Computed values

crystal  symmetry  system  method  remark  result
yttrium-doped wurtzite AlN (16.7% of cation sites)  -  (0001) epitaxial film, biaxial strain of -2%, alloy modelled by one Al40Y8N48 SQS, spatially uniform P reversal passing through hexagonal BN-like layers  GGA-PBEsol  the same calculation in r2SCAN+rVV10 missed its lab check; real films switch at far lower fields  intrinsic Ec from the steepest slope of the path (forward) 39.6 MV/cm; Ec,int from the path's maximum slope, backward direction 38.9 MV/cm
amorphous multicomponent oxide with In, Ga and Zn cations in a mole ratio of 4:2:3  -  O atom (bonded to 1 In, 1 Ga and 1 Zn at 1.83 to 2.21 Å) (the higher in coupling of 2 such), sample 3, generated by quenching, no defect introduced  r²SCAN with semicore states  such values missed their lab check; a learned potential made the glass  ¹⁷O quadrupole coupling C_Q (eQV_zz/h) 5.78 MHz
SiHBr* → SiBr* + H* on Mo(321)  -  -  optB88-vdW//rev-vdW-DF2  not checked against measurements  reaction energy at infinite separation of the adsorbed species 0.21 eV
Re(0001) with 1.0×10¹⁴ cm⁻² Cl adsorbed on the terrace  -  etch step *ReCl + *Cl → ReCl2(g) (the Re is an adatom, and takes Cl from the terrace), periodic surface cell, 1.05 nm² in area  r²SCAN+rVV10  not checked against measurements; the open-shell product is less sure  E_rxn to the isolated products 6.16 eV; desorption energy (E_des) of the gas-phase product 5.89 eV
the reaction SiI2* → SiI* + I* on Ru/Si-terminated CsCl-type RuSi(110)  -  -  r²SCAN+rVV10//rev-vdW-DF2  not checked against measurements  reaction energy at infinite separation of the adsorbed species -0.58 eV
W2C  P-31m, trigonal  vacancy-mediated migration of Mo, W-substitutional, in a pair with V_W, rich limits at Δμi = 0 or zero vacancy formation energy, whichever is reached first, without other compounds  optB86b-vdW on r²SCAN geometries  the same calculation in r2SCAN missed its lab check; diffusion in real samples may be far faster  Ea for diffusion, equilibrium cv, W-rich 4.38 eV; Ea for diffusion, equilibrium cv, C-rich 4.30 eV
c-BN  -  v_{B}-v_{N} complex, charge +1, spin 1/2, about Cs symmetry, nucleus: B with 4 N at 1.52 to 1.59 Å, 1.52 Å from the atom with the most spin  r²SCAN on HSE06 geometries  in a test radical the isotropic part was over 25% off the all-electron value  a_iso(¹¹B) -20.2 MHz; dipolar hyperfine coupling T of ¹¹B (A∥ = a_iso + 2T) 2.27 MHz
a single Cu adatom on bare WC(0001), ending in W  -  -  RPBE  the same calculation in r2SCAN+rVV10 missed its lab check on barriers  lowest-barrier direction's hop activation energy 0.170 eV
otherwise H-covered Si(001)-2×1 with rebonded SB steps  -  reaction AsH2* + H* → AsH* + H2(g) (elimination from an adsorbed fragment; the group's H leaves with the other site's H) at two neighbouring rebonded atoms at a step's foot (Si-AsH2 and Si-H), 4.73 nm² cell  RPBE//r²SCAN+rVV10  not checked against measurements; the path's product lies well above the lowest  reaction energy, final state = products on the surface before desorption 1.93 eV
adsorbate-free Ge(001)-(2×1) strained biaxially by −1.5% in the surface plane  -  reaction Si2H6(g) → SiH3* + SiH3* (dissociative adsorption; the two halves go to the two atoms of one dimer) at whichever two nearby dimer atoms give the lowest path (bare Ge and bare Ge), slab model with a 2.48 nm² lateral cell  rev-vdW-DF2//r²SCAN+rVV10  r2SCAN+rVV10 missed its lab check on barriers  activation barrier relative to the adsorbed state 0.98 eV; transition-state energy relative to the separated reactants 0.57 eV; activation energy of the reverse reaction 2.16 eV; overall barrier height, largest energy difference between any state and a later, higher one 0.98 eV
amorphous Si3N4 surface with 4.3 NH2 nm⁻² and 4.3 NH nm⁻²  -  reaction [CHO2]* + MoCl5 → Cl* + [CHO2]MoCl4 at a full inhibitor layer of HCOOH (bound by HCOOH + NH2* → CHO2* + NH3; 4.3 per nm²), less one molecule per cell,, 1.16 nm² periodic slab, gas held at 10 Pa  transition-state theory on optB88-vdW//r²SCAN+rVV10  not checked against measurements; an unconfirmed saddle; its edge-sharing tetrahedra may be unusually reactive; one patch of a glass that a learned potential made; the slab has a lower form; with estimated vibrations  lg(k/s⁻¹) for the reaction starting from the adsorbed state, 400 °C 0.3
gaseous BCl2(PH3)  -  name: dichloro(phosphine)boron  ωB97X-D3(BJ)  -  zero-point vibrational energy (ZPVE) 0.918 eV; minimum harmonic frequency ω_min 155 cm-1; max. harmonic vib. freq. 2534 cm-1
low-density non-crystalline InGaZnO4 (mass density 5.53 g/cm³)  -  Zn atom (bonded to 4 O; 3.85 Å from the defect) at interstitial H (charge +1; as a hydroxyl; nearest metals In at 2.6 Å, Ga at 2.6 Å, In at 3.0 Å, Ga at 3.0 Å and Zn at 3.5 Å)  r²SCAN  such values missed their lab check; a learned potential made the glass; includes a lasting rearrangement of the glass; the sign means little, as η is near 1  ⁶⁷Zn quadrupole coupling constant (C_Q) -21.1 MHz; electric field gradient asymmetry parameter 0.96
YF3 (010) surface  -  top Y atom (originally bonded to 8 F) carrying 3 CH3 (the surface has 3 F fewer), periodic surface cell, 1.66 nm² in area  r²SCAN+rVV10  -  Bader partial charge on the yttrium atom 2.27 e; overall QTAIM (Bader) charge of the ligands -1.98 e; outward movement of the Y atom 0.09 Å; shortest Y-surface bond distance, d_min 2.20 Å; number of surface atoms still bonded to the Y atom 5
Pd_3 on graphene  -  unreacted on the surface  GGA-PBEsol  the same calculation in r2SCAN+rVV10 missed its lab check  energy of the heaped or upright form less the flat-lying form 0.27 eV
fluorinated (-111)-oriented slab of monoclinic ZrO2 with 18.0 × 10¹⁴ fluorine atoms per cm²  -  reaction Zr* + PMe3(g) → Zr(PMe3)* at a top Zr atom (originally bonded to already come out onto the surface, 6.4 Å from its site, and has 6 F), 1.33 nm² cell of a rebuilt version of the surface  HSE06-D3(BJ)//r²SCAN+rVV10  not checked against measurements; a state may be metastable; the surface has many rebuilt forms, and lower ones may exist; the surface is metastable, as it has a lower form  reaction energy of ligand uptake -1.36 eV
polar Pca2₁ phase of Hf0.5Zr0.5O2 with 3.12 cat.% Si  -  fully relaxed Zr16Hf15SiO64 supercell, one special quasi-random structure  HSE06  not checked against measurements  orientationally averaged ε∞ 4.53
amorphous Ta2O5 with 4.7 OH per nm²  -  reaction O-H* + Ru(C6H6)(chd) → O-Ru(C6H6)(chd·H)* (Ru(C6H6)(chd) = (benzene)(1,3-cyclohexadiene)ruthenium), 1.27 nm² cell  HSE06-D3(BJ)//r²SCAN+rVV10  not checked against measurements; one patch of a glass that a learned potential made; the path runs on past a lower product; the slab has a lower form  reaction energy before product desorption, relative to the separated reactants -0.90 eV
α-Al2O3  -  Cr_{Al} center, charge 0, spin 3/2, about C3 symmetry, nucleus: O with 3 Al at 1.84 to 1.96 Å and 1 Cr at 1.94 Å, 1.94 Å from the atom with the most spin, mean of 3 alike  HSE06  -  principal component of A(¹⁷O) with the smallest absolute value -0.02 MHz; ¹⁷O HFC principal value Aii (second largest in magnitude) 1.18 MHz; largest-magnitude principal value of the ¹⁷O hyperfine tensor 5.15 MHz; core spin-polarisation contribution to A_iso(¹⁷O) 0.51 MHz
hydroxyl-covered monoclinic HfO2(-111) with OH densities of 2.3 nm⁻² (terminal) and 2.3 nm⁻² (bridging)  -  C atom (in C7H9Ru; bonded to 3 H and C) of the adsorbed product of the step O-H* + Ru(EtCp)(dmpd) → O-Ru(EtCp)* + Hdmpd (dmpd = 2,4-dimethylpentadienyl), adsorbed at an areal density of 0.76/nm²  r²SCAN on r²SCAN+rVV10 geometries  the product may have lower forms  initial-state Bader charge of C (no core hole) 0.00 e; Bader charge on C in the core-hole state, including the charge of the hole -1.13 e; gain in QTAIM electron population of the adsorbate due to the core hole (exaggerates the charge transfer) 0.11
yttrium-doped wurtzite GaN (8.33% of cation sites)  -  (0001) film, biaxial strain ε = -3%, one Ga44Y4N48 quasirandom cell, no domain walls  r²SCAN+rVV10  not checked against measurements  piezoelectric tensor component e33 0.60 C m⁻²; piezoelectric tensor component e31 -0.73 C m⁻²; piezoelectric tensor component e15 -0.53 C m⁻²; piezoelectric stress constant e31,f of a clamped thin film -0.93 C m⁻²
amorphous In2O3  -  O atom (bonded to 4 In; 3.89 Å from the defect) at an O vacancy holding one H (charge +1; as H on metal; the missing O was bonded to 4 In; nearest metals In at 2.0 Å, In at 2.1 Å, In at 2.4 Å, In at 2.4 Å and In at 3.7 Å)  r²SCAN  such values missed their lab check; a learned potential made the glass  ¹⁷O quadrupole coupling C_Q (eQV_zz/h) -3.04 MHz; electric field gradient asymmetry parameter 0.64
4H-SiC  P63mc, hexagonal  B_{C} center, 4H, C(k) site, neutral charge state, 1 unpaired electron, defect concentration 1 × 10²⁰ cm⁻³  HSE06 (partly with r²SCAN force constants) + T-matrix and Boltzmann transport  the same calculation in r2SCAN missed its lab check; leaves out scattering by the defect's spin or reorientation; rough, as its electronic state depends on the k-points; the force constants are rough  average phonon-defect relaxation rate 1/τ at 2 THz, mass mismatch only 0.00013 ns⁻¹; average phonon-defect relaxation rate 1/τ at 3 THz, mass mismatch only 0.00065 ns⁻¹; average phonon-defect relaxation rate 1/τ at 4 THz, mass mismatch only 0.0021 ns⁻¹; average phonon-defect relaxation rate 1/τ at 6 THz, mass mismatch only 0.012 ns⁻¹; average phonon-defect relaxation rate 1/τ at 8 THz, mass mismatch only 0.048 ns⁻¹; average phonon-defect relaxation rate 1/τ at 12 THz, mass mismatch only 0.083 ns⁻¹
aqueous Si(NH2)2(OH)-OSiH3 + H3PO4 reaction (Si–O cleavage, silicon oxynitride cluster model)  -  3 added explicit waters, c(etchant) = 1 mol/L, along the associative path  ωB97M-V/SMD//B3LYP-D4  this method missed its lab check  free energy of the pre-reaction complex with respect to the isolated reactants at 25 °C -10.2 kJ/mol; Gibbs free energy of the first transition state (Si-O bond formation and 3 H transfers) relative to the separated reactants at 25 °C 11.1 kJ/mol; Gibbs free energy of the first intermediate (adduct) relative to the separated reactants at 25 °C -30.7 kJ/mol; free energy at 25 °C of the second activated complex (2 hydrogen transfers) relative to the sum of the individual reactant free energies -13.8 kJ/mol; relative Gibbs energy of the adduct INT2 (25 °C, separated reactants as zero) -56.4 kJ/mol; Gibbs free energy of TS3 (Si-O bond formation) relative to the separated reactants at 25 °C -27.8 kJ/mol
gas-phase dissociative electron attachment e⁻ + HfCpMe → HfMe + Cp⁻  -  -  ωB97M-V//ωB97X-D3(BJ)  not checked against measurements; spin-contaminated  thermodynamic threshold (T = 0 K) 2.58 eV
single Ru adatom on a free-standing pristine InSe monolayer  -  -  RPBE on r²SCAN+rVV10 geometries  not checked against measurements; may not be converged; a trap on the path costs more to leave; this method shows no barrier at that structure  penetration barrier through the sheet from the landing site -0.19 eV
the gas-phase dissociation HNsBu2 → CH3CH2CH(CH3)NH + CH3CHCH2CH3  -  parent molecule: di-sec-butylamine  ωB97M-V//ωB97X-D3(BJ)  not checked against measurements  dissociation energy at 0 K 3.43 eV
RhSi  P213, cubic  free-standing [111] nanowire (d = 0.75 nm), 28-atom Rh14Si14 repeat unit, axial transport at 300 K  r²SCAN  not checked against measurements; partly reconstructed from the ideal cut  conductance in the ballistic limit (Fermi energy shifted by -0.2 eV) 1.22 G₀; conductance in the ballistic limit (Fermi energy shifted by -0.1 eV) 0.803 G₀; conductance in the ballistic limit (Fermi energy shifted by +0.1 eV) 0.766 G₀; conductance in the ballistic limit (Fermi energy shifted by +0.2 eV) 0.409 G₀
Al2O3/4H-SiC(0001)  -  mean line of the regular O atoms inside the amorphous Al2O3 in a stack  PBEsol ΔSCF on HSE06 geometries  one small model of the interface  O 1s core-level binding energy referenced to the VBM of 4H-SiC and calibrated against one experimental peak 531.19 eV
gas-phase dissociative electron attachment e⁻ + Rh(thd)(CO) → Rh(CO) + thd⁻  -  thd: 2,2,6,6-tetramethyl-3,5-heptanedionato  ωB97M-V//ωB97X-D3(BJ)  not checked against measurements  thermodynamic threshold (T = 0 K) 0.60 eV
Ag_W point defect in suspended monolayer 2H-WS2  -  -  r²SCAN+rVV10  a lower bound, as the guest's own compounds aren't counted; not checked against measurements  defect formation energy in the neutral charge state, W-rich limit, bulk fcc Ag as the Ag reservoir 6.57 eV; defect formation energy in the neutral charge state, S-rich limit, bulk fcc Ag as the Ag reservoir 4.02 eV
hydroxylated TiO2 (anatase) (001), 4.7 terminal OH/nm^2  -  reaction O-H* + Ti(OiPr)4 → O-Ti(OiPr)3* + iPrOH (first ligand exchange), slab model with a 1.28 nm² lateral cell  transition-state theory on HSE06-D3(BJ)//r²SCAN+rVV10  r2SCAN+rVV10 missed its lab check on barriers; a barrierless path may exist; a lower path may exist; the products lie above the transition state  lg(k/s⁻¹), adsorbed state → TS, at 100 °C 10.7; lg(k/s⁻¹), adsorbed state → TS, at 200 °C 11.1; lg(k/s⁻¹), adsorbed state → TS, at 300 °C 11.3; lg(k/s⁻¹), adsorbed state → TS, at 400 °C 11.5